Computed values

r²SCAN+rVV10 run on monoclinic Au₂BiInSn (C2/m, no. 12) finished: reflectance (450 nm) = 69 %, reflectance (550 nm) = 70 %, reflectance (633 nm) = 72 %, reflectance (650 nm) = 72 %
r2SCAN run on monoclinic Ru₂SiY₂ (C2/c, no. 15) finished: elastic constant (C46) = 9.6 GPa
r2SCAN run on rhombohedral Pd₂Y₃ (R-3, no. 148) finished: reflectance (450 nm) = 46 %, reflectance (550 nm) = 55 %, reflectance (633 nm) = 57 %, reflectance (650 nm) = 57 %
r2SCAN run on Zr5Pb3Se (P63/mcm) finished: elastic constant (C11) = 210 GPa, elastic constant (C12) = 81.9 GPa, elastic constant (C13) = 55.1 GPa, elastic constant (C33) = 191 GPa, elastic constant (C44) = 58.2 GPa